Calculated properties

Calculations on gaseous WO2H2 (name: dihydridodioxotungsten) with ωB97M-V//ωB97X-D3(BJ) (remark: not checked against measurements) yield a vertical ionization energy of 11.86 eV, an adiabatic ionization energy of 11.72 eV, a vertical electron affinity (VEA) of 1.71 eV, an adiabatic electron affinity E<sub>ea</sub> of 2.10 eV and a vertical electron detachment energy of the anion of 2.68 eV.

With r2SCAN+rVV10, we obtain for one Ne atom in amorphous SiO<sub>2</sub> with one OH group per six Si atoms (Si<sub>36</sub>O<sub>75</sub>H<sub>6</sub> model) (at the minimum-energy site of one simulation cell, centre 3.03 Å from the closest atom of the guest-free glass, closest contact Ne···O = 3.04 Å) (remark: not checked against measurements; the glass is a bond-switching model) a solution energy E<sub>sol</sub> (gas-phase reference, negative = bound) of -0.16 eV and a ZPE term in the dissolution energy of 0.01 eV.

With rev-vdW-DF2, we obtain for the reaction MoO(OH)Cl2* → Mo(OH)Cl2* + O* on Mo/N-terminated β-Mo2N(001) (remark: this method missed its lab check; the program warned about an electronic state) a forward activation barrier from the adsorbed reactant of 1.68 eV.

Calculations on a vanadium substitutional on Sn in cassiterite (SnO<sub>2</sub>) (optimal growth conditions for doping, V at -4.04 eV and Sn at -1.75 eV on a chemical-potential scale where the pure elements are 0) with r2SCAN with HSE06 band edges (remark: not checked against measurements) yield a formation energy E<sub>f</sub> of the defect with charge +1 for a Fermi level at the top of the valence band of -1.30 eV, a formation energy E<sub>f</sub> of the defect with charge 0 for a Fermi level at the top of the valence band of 0.37 eV, a formation energy E<sub>f</sub> of the defect with charge -1 for a Fermi level at the top of the valence band of 3.60 eV and a ΔH<sub>f</sub> (E<sub>F</sub> = E<sub>VBM</sub> + E<sub>g</sub>/2) of 0.12 eV.

Calculations on cyclo[C(CH<sub>2</sub>CH<sub>3</sub>)CH<sub>2</sub>CH<sub>2</sub>CHCH]* on Al-terminated RuAl(100) with rev-vdW-DF2 yield a net QTAIM charge on the adsorbate of -0.86 e, an adsorption-induced work function change at a coverage of one adsorbate per 1.07 nm² of -0.16 eV and a highest unscaled harmonic adsorbate frequency ω<sub>max</sub> of 3069 cm-1.

With ωB97M-V//ωB97X-D3(BJ), we obtain for gaseous GaCl(NEt2)⁺ (cation of: chloro(diethylamido)gallium) (remark: the ion is at best metastable) a 2S+1 (ground state) of 1.

With ωB97M-V/C-PCM//B3LYP-D4 with no outer waters, we obtain for the aqueous equilibrium [Cu(H2O)6]²⁺ + C3H4N2 ⇌ [Cu(C3H4N2)(H2O)4]²⁺ + 2 H2O (ligand, in any protonation state: imidazole) (remark: the same calculation in ωB97M-V/SMD missed its lab check) a lg K for complex formation at 25 °C of 6.6.

Calculations on 2H-phase MoS<sub>2</sub> (P63/mmc) with 1% As-for-S substitution (dopant concentration 3.7×10²⁰ cm⁻³) (layered bulk, neutral dopants in a periodic supercell, undoped r2SCAN+rVV10 lattice parameters, without SOC) with LAK on r2SCAN+rVV10 geometries (remark: the same calculation in HSE06 missed its lab check) yield a hole optical effective mass of 0.802 m_0 and an unscreened free-carrier plasma energy of 0.796 eV.

With r2SCAN+rVV10, we obtain for the reaction GaCH3(g) → GaCH3* (adsorption of a growth species) on clean (110)-oriented GaP surface (in-plane supercell area of 1.25 nm²) (remark: not checked against measurements) an adsorption energy (negative if bound) of -2.09 eV.

Calculations on a pair of neutral Ti and W atoms in vacuum (lowest-energy state found, with respect to the isolated atoms) with scalar-relativistic CCSD(T) (remark: not checked against measurements; lacks spin-orbit coupling, which matters here; less sure, as one determinant describes the pair poorly) yield an interaction energy ΔE<sub>int</sub> at 1.6 Å of 1.687 eV, an interaction energy ΔE<sub>int</sub> at 1.8 Å of -1.714 eV and an interaction energy ΔE<sub>int</sub> at 2 Å of -1.978 eV.

Calculations on the reaction SiIOCH(CH2N(CH3)2)(CH3)* → dmap* + SiI* on Ni/Si-terminated NiSi(111) (dmap: 1-dimethylamino-2-propoxide) with RPBE//rev-vdW-DF2 (remark: not checked against measurements) yield a ΔE<sub>rxn</sub> (species adsorbed separately) of -1.00 eV.

Calculations on NiCuSb2 (P-3m1) with PBEsol + Boltzmann transport with electron-phonon scattering (remark: the same calculation in r2SCAN missed its lab check on Hall coefficients for a constant mean free path) yield a normal Hall coefficient at 295 K (low field along a, negative for n-type conduction) of -0.285 ×10⁻¹⁰ m³/C, a 295 K low-field ordinary Hall coefficient (B along c, electrons negative, holes positive) of -0.275 ×10⁻¹⁰ m³/C, an ordinary ⟨R<sub>H</sub>⟩ (295 K, B → 0, orientation average) of -0.282 ×10⁻¹⁰ m³/C and a lattice-scattering-limited Hall mobility at 295 K based on averages over directions of 3.3 cm²/Vs.